The reaction [C2H3O2]* + AlMe3 → Me* + [C2H3O2]AlMe2 (AlMe3 = trimethylaluminium) at a full inhibitor layer of acetic acid (bound by AcOH + OH* → C2H3O2* + H2O; 3.4 per nm²), less one molecule per cell, on amorphous SiO₂ film surface with an areal OH density of 4.1/nm² (supercell area 1.45 nm², p_gas = 10 Pa) was studied in transition-state theory on r2SCAN+rVV10 (remark: not checked against measurements; from a constrained structure, not a true saddle; one patch of a glass that a learned potential made; the slab has a lower form; with estimated vibrations), where its log₁₀ of the net reaction rate per surface site (s⁻¹) at 150 °C, side reactions ignored equals -1.7, its log₁₀ of the net reaction rate per surface site (s⁻¹) at 250 °C, side reactions ignored equals -1.5 and its log₁₀ of the net reaction rate per surface site (s⁻¹) at 350 °C, side reactions ignored equals -1.5. Within transition-state theory on HSE06-D3(BJ)//r2SCAN+rVV10, the reaction O-H* + MoO2Cl2 → O-MoO2Cl* + HCl at a full inhibitor layer of hexamethyldisilazane (bound by SiMe3(NHSiMe3) + H* → SiC3H9* + SiC3H11N; 2.7 per nm²), less one molecule per cell, on amorphous Al₂O₃ film surface with an areal OH density of 7.2/nm² (supercell area 1.11 nm², p_gas = 10 Pa) (remark: not checked against measurements; one patch of a glass that a learned potential made; the slab has a lower form; with estimated vibrations) is found to have a log₁₀ of the net reaction rate per surface site (s⁻¹) at 250 °C, side reactions ignored of 1.2, a log₁₀ of the net reaction rate per surface site (s⁻¹) at 400 °C, side reactions ignored of 0.8 and a log₁₀ of the net reaction rate per surface site (s⁻¹) at 550 °C, side reactions ignored of 0.5.